Simulation summary

In2Ga3N5 in I-4m2, at 2 GPa by r2SCAN → volume per atom 12.8 Å³ per atom
SbSO in I4/mmm by HISS → volume per atom 17.1 Å³ per atom